Simulation summary

crystal	symmetry	functional	E_form [eV/atom]	measured
KCo2P2	I4/mmm	r2SCAN meta-GGA	-0.6	-
calcium sulfate	#88	r2SCAN meta-GGA	-2.3	CaSO4 (anhydrite, Cmcm): formation enthalpy -342.4 kcal/mol (298 K)
C3 Mg1 Ta2	#71	r2SCAN meta-GGA	-0.4	-
Cs1 F6 Pa1	#148	r2SCAN meta-GGA	-3.9	-
Ta5SnH4	P-4m2	r2SCAN meta-GGA	-0.1	-
LuZrTc4	F-43m	r2SCAN meta-GGA	-0.3	-
Be1 K2 Na2 P2	#166	r2SCAN meta-GGA	-0.5	-
LiCo2O4	Imma	r2SCAN+U	-1.4	-
Li1 Mg2 P2 Pt2	#115	r2SCAN meta-GGA	-0.7	-
Na2CdZnP2	Pmmn	HSE06 hybrid DFT	-0.4	-
Cl10 K7 Na3	#65	r2SCAN meta-GGA	-2.2	-
Nb3V2Ga3H	P63/mcm	r2SCAN meta-GGA	-0.4	-